Calculated properties

[r²SCAN] OsDy2B6 (Pbam, orthorhombic): mean interband ε2 from 800 to 2500 nm = 12
[r²SCAN] In3AgPd2Y2La (Amm2, orthorhombic): mean interband ε2 from 800 to 2500 nm = 30
[r²SCAN] Ca2Zn4InGa3 (P-4m2): mean interband ε2 from 800 to 2500 nm = 18
[r²SCAN] RuNi5Cr2 (Immm, orthorhombic): mean interband ε2 from 800 to 2500 nm = 59
[r2SCAN+rVV10] Co3PtTe8 (C2/m): mean interband ε2 from 800 to 2500 nm = 23
[r²SCAN] ZnPd5 (Cmmm, orthorhombic): mean interband ε2 from 800 to 2500 nm = 50
[r²SCAN] Pd3Cu2Au3 (Immm): mean interband ε2 from 800 to 2500 nm = 37
[r²SCAN] Pd3Ge (Pnma): mean interband ε2 from 800 to 2500 nm = 49
[r²SCAN] WMnCo (Imma): mean interband ε2 from 800 to 2500 nm = 52
[r²SCAN] BaLa2Ga6 (P6/mmm): mean interband ε2 from 800 to 2500 nm = 22
[r²SCAN] CuRh2Y3 (P-3m1, trigonal): mean interband ε2 from 800 to 2500 nm = 30
[r²SCAN] Sr2ScRh4As3 (P-4m2): mean interband ε2 from 800 to 2500 nm = 29
[r²SCAN] Al4AuPtY2 (Amm2, orthorhombic): mean interband ε2 from 800 to 2500 nm = 21
[r²SCAN] Ga3ZnIr4La2 (P-4m2, tetragonal): mean interband ε2 from 800 to 2500 nm = 29
[r²SCAN] PtPd2Nb (Pmmn, orthorhombic): mean interband ε2 from 800 to 2500 nm = 31
[r²SCAN] AlGaIr2 (P4/mmm, tetragonal): mean interband ε2 from 800 to 2500 nm = 24
[r²SCAN] Zn2AuPt (Pmm2, orthorhombic): mean interband ε2 from 800 to 2500 nm = 27
[r²SCAN] Cu5Pt6Sc (P2/m, monoclinic): mean interband ε2 from 800 to 2500 nm = 45
[r²SCAN] AlCuPdMg (F-43m, cubic): mean interband ε2 from 800 to 2500 nm = 7.7
[r²SCAN] Pd2IrRh (R3m, rhombohedral): mean interband ε2 from 800 to 2500 nm = 80
[r²SCAN] ZnPt12Sb3 (P4/mmm, tetragonal): mean interband ε2 from 800 to 2500 nm = 22
[r²SCAN] Zn2Rh4ZrGe (P4/mmm, tetragonal): mean interband ε2 from 800 to 2500 nm = 30
[r²SCAN] AlRuTi6 (C2/m, monoclinic): mean interband ε2 from 800 to 2500 nm = 44
[r²SCAN] Cu4ZrSc2Si4 (Immm, orthorhombic): mean interband ε2 from 800 to 2500 nm = 24
[r²SCAN] ZrGa2-type Al2Ti: mean interband ε2 from 800 to 2500 nm = 36
[r²SCAN] Ru8YLa3P8 (P4/mmm, tetragonal): mean interband ε2 from 800 to 2500 nm = 17
[r²SCAN] AgPt4Pd (P4/mmm, tetragonal): mean interband ε2 from 800 to 2500 nm = 65
[r²SCAN] Zn2Y2GeSi (Pmmn, orthorhombic): mean interband ε2 from 800 to 2500 nm = 8.0
[r²SCAN] Ga2RuLa (Pnma, orthorhombic): mean interband ε2 from 800 to 2500 nm = 27
[r²SCAN] CaMg2Ag2Sn2 (R-3m): mean interband ε2 from 800 to 2500 nm = 7.9
[r²SCAN] CoRh2Pt (P4/mmm): mean interband ε2 from 800 to 2500 nm = 67
[r²SCAN] CoLaSi3 (I4mm, tetragonal): mean interband ε2 from 800 to 2500 nm = 30